formula, system, method, remark, smallest-magnitude principal value of the ¹⁷O hyperfine tensor [MHz], intermediate-magnitude principal value of the ¹⁷O hyperfine tensor [MHz], largest-magnitude principal value of the ¹⁷O hyperfine tensor [MHz], A_iso^core(¹⁷O) [MHz]
monoclinic zirconia, "S(O) center, charge +1, spin 1/2, on the O site with 3 Zr at a mean 2.09 Å, about C1 symmetry, nucleus: O with 4 Zr at 2.18 to 2.28 Å, 2.86 Å from the atom with the most spin", HSE06, this charge is never the stable one, -9.85, -9.90, -31.3, 5.84
rutile titanium dioxide, "nearest-neighbor F(O)–F(O) pair, charge +1, spin 1/2, about C1 symmetry, nucleus: O with 3 Ti at 1.90 to 2.03 Å, 2.03 Å from the atom with the most spin", HSE06, this charge is never the stable one, 1.23, 7.27, 8.26, -1.17